Simulation summary

We ran r²SCAN+rVV10 on 4L MoS₂ in the AbA/CaC/AbA/BcB stacking sequence (sites labeled bottom to top, uppercase for anions and lowercase for cations) and found that its a (constrained to the monolayer lattice constant aML) is 3.171 Å, its Δφ (electrostatic potential in vacuum, above minus below) is -55.8 mV and its 2D electric polarization along the upward surface normal is -0.494 pC/m.
We ran LDA on a 5-layer stack of WSe2 in AbA BcB CbC BcB CbC stacking (sites lettered from the bottom, anions in capitals) (remark: not checked against measurements) and found that its a (constrained to the monolayer lattice constant aML) is 3.252 Å, its Δφ (electrostatic potential in vacuum, above minus below) is -66.2 mV and its 2D electric polarization along the upward surface normal is -0.586 pC/m.
When a 5-layer stack of BN in Ab Ca Ac Ca Ab stacking (sites labeled bottom to top, uppercase for anions and lowercase for cations) is calculated with LDA (remark: not checked against measurements), the a (constrained to the monolayer lattice constant aML) is 2.489 Å, the Δφ (electrostatic potential in vacuum, above minus below) is 0.0 mV and the 2D electric polarization along the upward surface normal is 0.000 pC/m.
We ran rev-vdW-DF2 on a 5-layer stack of WS2 in AbA BcB AbA BcB CbC stacking (sites labeled bottom to top, uppercase for anions and lowercase for cations) (remark: not checked against measurements) and found that its a (constrained to the monolayer lattice constant aML) is 3.170 Å, its Eb per interface is 22.63 meV/Å², its Δφ (electrostatic potential in vacuum, above minus below) is -61.1 mV and its 2D electric polarization along the upward surface normal is -0.541 pC/m.